Task: estimate the DFT (r2SCAN) result for a random mixed crystal of Sm₀.₇₆₇Hf₀.₂₃₃N (Fm3̄m, No. 225).
Answer: formation energy -1.79 eV/atom

Task: estimate the DFT (r2SCAN) result for PdMnSr₄O₈ (Cmmm, No. 65).
Answer: Curie point 36 K, magnetic transition temperature from mean-field theory (MFT) 44 K, Curie–Weiss temperature 44 K and magnon bandwidth W 9.2 meV

Q: What does DFT (r2SCAN) give for Au₂AgCa₃ (Cmmm, No. 65)?
A: The principal EFG component V_zz at the Au site is -1.52 ×10²¹ V/m², the Au quadrupolar asymmetry parameter η_Q is 0.33, the abs(C_Q) for Au is 20.1 MHz and the highest-frequency Au NQR line is 10.2 MHz.

Q: What does r2SCAN+rVV10 give for SiTe2 (I-42d)?
A: The root mean square atomic displacement (Si, ∥ c, 298 K) is 0.111 Å, the 298 K rms displacement ⟨u_⊥c²⟩^(1/2) of silicon atoms is 0.115 Å, the root mean square atomic displacement (Te, ∥ c, 298 K) is 0.137 Å and the 298 K rms displacement ⟨u_⊥c²⟩^(1/2) of tellurium atoms is 0.122 Å.

Task: estimate the DFT (r2SCAN) result for CrMnRhSi (F-43m).
Answer: logarithmic derivative of the magnetic moment with respect to volume 1.57

Q: What does r2SCAN + spin-orbit coupling give for InMnRh₂ (Fm3̄m, No. 225)?
A: The anisotropy constant K is -0.11 MJ/m³ and the magnetic anisotropy ΔE is -0.042 meV per magnetic atom.

Task: estimate the r2SCAN+rVV10 result for Cs2NbAt2Br4 (I4/mmm) (remark: One compound that might be among its lowest competing phases, Nb12At21Br (structure by analogy, space group Pcc2, with 68 atoms in its primitive cell), went uncalculated, so the energy above the hull may be too low).
Answer: energy above the convex hull 11 meV per atom

Task: estimate the r2SCAN+U result for RbCrS₂O₈ (P3̄, No. 147) (T/K = 300).
Answer: median relaxation time τ of the heat carriers in the most thermally resistive direction 6.1 ps

Q: What does r2SCAN + spin-orbit coupling give for PtPd₄Mn (P2/m, No. 10)?
A: The orbital moment of Mn for c-axis magnetisation is 0.029 Bohr magnetons and the manganese orbital moment m_orb for S ∥ a is 0.020 Bohr magnetons.

Q: What does hybrid DFT (HSE06) give for Hf-site Cu (Cu(Hf)) in amorphous HfO₂ (site-averaged) (remark: this method failed its lab check; a learned potential made the glass)?
A: The double acceptor level (-/2-) above E_v is 1.50 eV, the double acceptor level (-/2-) below E_c is 4.12 eV, the triple acceptor level (2-/3-) above E_v is 3.65 eV and the triple acceptor level (2-/3-) below E_c is 1.97 eV.

Q: What does r2SCAN + spin-orbit coupling give for AlScMnS₄ (Imma, No. 74)?
A: The anisotropy constant K is 0.014 MJ/m³ and the magnetic anisotropy ΔE is 0.012 meV per magnetic atom.

Task: estimate the r2SCAN+rVV10 result for Y6OsCl10 (P-1).
Answer: magnetic moment 0.00 μ_B/atom

Task: estimate the r2SCAN + spin-orbit coupling result for Al₄TiSc₅ (P4/mmm, No. 123).
Answer: orbital moment of Ti for c-axis magnetisation -0.014 Bohr magnetons and titanium orbital moment m_orb for S ∥ a -0.016 Bohr magnetons

Task: estimate the DFT (r2SCAN) result for SrPtSn2 (P21/m).
Answer: principal EFG component V_zz at the Pt site -6.51 ×10²¹ V/m² and Pt quadrupolar asymmetry parameter η_Q 0.37

Q: What does DFT (r2SCAN) give for recoil-free γ-ray resonance absorption by iridium-193 in IrCs₃F₇ (P4/mbm, No. 127)?
A: The quadrupolar splitting for Ir is -6.98 mm/s, the principal EFG component V_zz at the Ir site is -45.2 ×10²¹ V/m² and the Ir quadrupolar asymmetry parameter η_Q is 0.06.

Task: estimate the r2SCAN + spin-orbit coupling result for Mn₃Si (I4/mmm, No. 139).
Answer: anisotropy constant K 1.65 MJ/m³ and magnetocrystalline anisotropy field μ₀H_A 16 T

Task: estimate the DFT (r2SCAN) result for Ir₂FeV (P4/mmm, No. 123).
Answer: abs(C_Q) for V 0.291 MHz

Q: What does DD-RSH-CAM give for the Ag self-interstitial (Agᵢ) in AgSrP (P6₃/mmc, No. 194)?
A: The donor level (+/0) above E_v is 0.27 eV, the donor level (+/0) below E_c is 0.58 eV, the acceptor level (0/-) above E_v is 0.29 eV and the acceptor level (0/-) below E_c is 0.56 eV.

Q: What does DFT (r2SCAN) give for Al₂AuSc₃ (P4/mmm, No. 123)?
A: The principal EFG component V_zz at the Au site is -5.79 ×10²¹ V/m², the Au quadrupolar asymmetry parameter η_Q is 0.00, the abs(C_Q) for Au is 76.6 MHz and the highest-frequency Au NQR line is 38.3 MHz.

Task: estimate the r2SCAN + spin-orbit coupling result for C₆H₂KN₃O₇ (P2₁/m, No. 11).
Answer: undoped Seebeck coefficient α at 900 K (scattering rate ∝ DOS) 796 uV/K

Q: What does DFT (r2SCAN) give for Cu₂CeLaO₂Te₂ (Pm, No. 6)?
A: The principal EFG component V_zz at the La site is 9.94 ×10²¹ V/m², the La quadrupolar asymmetry parameter η_Q is 0.08, the abs(C_Q) for La is 49.5 MHz and the highest-frequency La NQR line is 10.6 MHz.

Task: estimate the r2SCAN + spin-orbit coupling result for Rh₁₂Fe₃Cr (P4/mmm, No. 123).
Answer: anisotropy constant K 0.53 MJ/m³, magnetic anisotropy ΔE 0.18 meV per magnetic atom, magnetocrystalline anisotropy field μ₀H_A 2.3 T, magnetic hardness parameter κ 1.38 and upper limit of the energy product 69 kJ/m³

Task: estimate the r2SCAN+U shifted to the HSE06 gap result for CoEuF₆ (P1̄, No. 2).
Answer: long-wavelength refractive index 1.51, ε_∞ 2.29, refractive index n (λ = 589 nm) 1.53, long-wavelength birefringence 0.034, optical anisotropy Δn (589 nm) 0.037 and reciprocal dispersive power 45

Q: What does r2SCAN+rVV10 give for OsHgCl₆ (C2/c, No. 15)?
A: The abs(C_Q) for Os is 357 MHz and the highest-frequency Os NQR line is 182 MHz.

Task: estimate the r2SCAN + spin-orbit coupling result for Co2NiInN (P4/mmm).
Answer: orbital moment of Co for c-axis magnetisation 0.011 Bohr magnetons and orbital moment of In for c-axis magnetisation -0.001 Bohr magnetons

Task: estimate the r2SCAN with HSE06 band edges result for the Al self-interstitial (Alᵢ) in Mo₃Al₂O₁₂ (Pbcn, No. 60).
Answer: number of unpaired electrons in the +1 charge state 2

Task: estimate the DFT (r2SCAN) result for La6Rh2IrPt (R3).
Answer: principal EFG component V_zz at the Ir site -9.48 ×10²¹ V/m², Ir quadrupolar asymmetry parameter η_Q 0.00, abs(C_Q) for Ir 187 MHz, highest-frequency Ir NQR line 93.5 MHz, principal EFG component V_zz at the Pt site -11.4 ×10²¹ V/m² and Pt quadrupolar asymmetry parameter η_Q 0.00

Q: What does r2SCAN with HSE06 band edges give for Sb-site Co (Co(Sb)) in BaSb₂B₂O₇ (R32, No. 155)?
A: The donor level (+/0) above E_v is 0.24 eV.

Q: What does DFT (r2SCAN) give for IrRh₃Ni (P1̄, No. 2)?
A: The abs(C_Q) for Ir is 53.3 MHz and the highest-frequency Ir NQR line is 29.2 MHz.

Task: estimate the r2SCAN + spin-orbit coupling result for IrRhNiV (Pmmm, No. 47).
Answer: orbital moment of V for c-axis magnetisation -0.016 Bohr magnetons, orbital moment of Ni for c-axis magnetisation 0.029 Bohr magnetons, orbital moment of Rh for c-axis magnetisation 0.029 Bohr magnetons, orbital moment of Ir for c-axis magnetisation 0.045 Bohr magnetons and nickel orbital moment m_orb for S ∥ a 0.028 Bohr magnetons

Task: estimate the r2SCAN + spin-orbit coupling result for Fe₉HfLa₂ (R3̄m, No. 166).
Answer: anisotropy constant K -0.27 MJ/m³ and magnetic anisotropy ΔE -0.035 meV per magnetic atom

Q: What does r2SCAN + spin-orbit coupling give for Pt₂CoFe₂ (C2/m, No. 12)?
A: The Fe orbital moment for magnetization along [0.81 0 1] is 0.078 Bohr magnetons, the Co orbital moment for magnetization along [0.81 0 1] is 0.077 Bohr magnetons, the Pt orbital moment for magnetization along [0.81 0 1] is 0.086 Bohr magnetons, the Fe orbital moment for magnetization along the b axis is 0.082 Bohr magnetons, the Co orbital moment for magnetization along the b axis is 0.067 Bohr magnetons and the Pt orbital moment for magnetization along the b axis is 0.078 Bohr magnetons.